LiLa2RuO6 (space group P21/c), (010) surface, 5.8 Å film
functional: PBE
remark: not the ground state
valence band maximum below the vacuum level: 4.82 eV

ZnBaPF (space group P4/nmm, No. 129), (100) slab, 4.2 Å thick film
functional: PBE
valence band maximum below the vacuum level: 4.07 eV

low cristobalite (SiO2), (001) slab, 8.8 Å thick film
functional: PBE
valence band maximum below the vacuum level: 8.09 eV
experiment: SiO2 (amorphous): ionisation energy 9.4 eV

InGaNAs (space group R3m), (11-20) surface, 5.7 Å film
functional: PBE
valence band maximum below the vacuum level: 4.98 eV

TiHfS4 (space group P2/m, No. 10), two-dimensional (2D) nanosheet, thickness 1 layer
functional: r2SCAN
valence band maximum below the vacuum level: 6.39 eV

Sn2GeSe6 (space group R-3, No. 148), two-dimensional (2D) nanosheet, number of layers: 3
functional: HSE06
valence band maximum below the vacuum level: 6.30 eV

AlAgO2 (space group Pna2_1, No. 33), (010) slab, 3.4 Å thick film
functional: RPBE
valence band maximum below the vacuum level: 6.02 eV

AlInAsSb (space group R3m, No. 160), (11-20) slab, 4.3 Å thick film
functional: PBE
valence band maximum below the vacuum level: 5.11 eV

InAlN2 (space group R3m, No. 160), (11-20) slab, 9.9 Å thick film
functional: PBE
valence band maximum below the vacuum level: 5.19 eV

Si2N2O (space group Cmc21), (110) surface, 9.4 Å film
functional: PBE0@PBE
valence band maximum below the vacuum level: 8.09 eV

Mn2PAsS6, two-dimensional (2D) nanosheet
functional: PBE
remark: doubtful
valence band maximum below the vacuum level: 4.81 eV

Bi2MnTe4 (space group R-3m, No. 166), two-dimensional (2D) nanosheet, number of layers: 2
functional: r2SCAN
valence band maximum below the vacuum level: 4.71 eV

R-Nb2O5 (space group C2/m), (100) surface, 19.4 Å film
functional: revPBE
valence band maximum below the vacuum level: 5.52 eV
experiment: Nb2O5 (phase not stated): ionisation energy 7.79 eV

Cs2Ga2Br3Cl3 (space group Fmm2), (110) surface, 15.0 Å film
functional: HSE06
valence band maximum below the vacuum level: 5.90 eV

InGaY2N4 (space group R-3m, No. 166), (11-20) slab, 6.7 Å thick film
functional: HSEsol
valence band maximum below the vacuum level: 4.10 eV

ScGe2SbS5 (space group P3m1, No. 156), two-dimensional (2D) nanosheet, thickness 1 layer
functional: MS2
remark: doubtful
valence band maximum below the vacuum level: 6.62 eV